CdHgZn2Se4 [Cm], -1% uniaxial strain along [100]
functional: PET-MAD-S 1.6+D3(BJ) (machine-learned potential)
volume: 25.3 Å³/atom

Ba3SnS4 [Pmm2], at 6 GPa
functional: r2SCAN
volume: 27.0 Å³/atom

NiZnGa [Pmmm]
functional: AM05
computed band gap: 0.00 eV

Sr2Si2As3P [C2]
functional: PBEsol
volume: 24.1 Å³/atom